Calculated properties

* amorphous In-Ga-Zn oxide (In:Ga:Zn = 3:1:1), O atom (bonded to 2 In and 1 Ga at 1.84 to 2.19 Å), defect-free, quenched sample 8: LAK on r2SCAN geometries (remark: such values missed their lab check; a learned potential made the glass) C_Q(¹⁷O) 4.28 MHz
* hexagonal 4H-SiC(11-20), initially bare, with Cl adsorbed at 11.2 per nm², reaction 1/2 Cl2(g) → Cl(surface), 1.07 nm² surface cell: rev-vdW-DF2//r2SCAN+rVV10 (remark: r2SCAN+rVV10 missed its lab check on metals; a rebuilt layer, which a real surface needn't reach) average ΔE of reaction over the coverage range from zero to the present coverage -1.88 eV, average reaction energy from 7.5 per nm² to this coverage -1.48 eV